Computed values

transition-state theory on optB88-vdW//r²SCAN+rVV10 (no better than guessing on published processes) predicts that the initial uptake of MoCl5 after the inhibitor aniline (100 Pa; a layer with a one-molecule gap in each cell wherever it stays) on (100)-oriented Cu2O carrying 5.6 OH/nm² in bridge sites (simulating copper's native oxide) relative to an amorphous SiO2 substrate carrying 4.1 OH/nm² (at 10 Pa precursor) (remark: r2SCAN+rVV10 missed its lab check on sticking probabilities; first steps on ideal surfaces, not a film's selectivity; one patch of a glass that a learned potential made; the slab has a lower form; this approach missed its lab check on selectivity; uptake on SiO2 may be too low; uptake on oxidised Cu is rough) has a log₁₀(r(oxidised Cu)/r(SiO2)), T = 250 °C of -0.3 and a log₁₀(r(oxidised Cu)/r(SiO2)), T = 550 °C of -0.7.